Simulation summary

Crystal, Space group, Method, Result, expt.
tetragonal KAgSe, "P4/nmm, #129", DFT-PBEsol, net magnetic moment 0.00 μB per atom, -
Be2CoCrO4, R-3m, r2SCAN+U, net magnetic moment 0.00 μB per atom, -
orthorhombic CaTa2O6, "Aea2, #41", DFT-r2SCAN, calculated band gap 4.85 eV, CaTa2O6 (phase not stated): band gap = 4.0 eV
orthorhombic Ag2NbSbO6, "Imma, #74", DFT-r2SCAN, net magnetic moment 0.00 μB per atom, -
triclinic Cr3TiO6, "P1, #1", r2SCAN+U, shear modulus 101 GPa; Young's modulus 263 GPa, -
rhombohedral ScSbTe3, "R3m, #160", DFT-HSE06, calculated least direct gap 1.05 eV, -
monoclinic HgGa2Te4, "C2/m, #12", r2SCAN+rVV10, volume 31.5 Å³ per atom, -
HfO2, Pnma, DFT-HSE06, calculated band gap 5.48 eV, "HfO2 (monoclinic, P21/c): band gap = 5.7 eV"
tetragonal Li2ZnSn5, "I-42d, #122", DFT-r2SCAN, formation energy -0.12 eV per atom, -
trigonal K2Sr2Ir2O9, "P321, #150", DFT-r2SCAN, density 6.06 g/cm³; energy above competing phases 9 meV/atom; cohesive energy 4.70 eV/atom, -
orthorhombic CsCuO2, "Cmcm, #63", DFT-r2SCAN, formation energy -1.14 eV per atom, -
monoclinic YBiWO6, "C2/m, #12", DFT-HSE06, calculated least direct gap 3.02 eV; density 7.93 g/cm³, -
orthorhombic La5AgTi2O7S5, "Pnma, #62", DFT-HSE06, calculated least direct gap 2.74 eV, band gap = 2.2 eV
orthorhombic LaV2Ru2Cu, "Cmcm, #63", r2SCAN+rVV10, volume 16.6 Å³ per atom, -
tetragonal LiYSe2, "I4_1/amd, #141", DFT-HSE06, calculated least direct gap 2.41 eV, -
tetragonal SrZnSbF, "P4/nmm, #129", DFT-r2SCAN, electronic permittivity by r2SCAN 8.16, -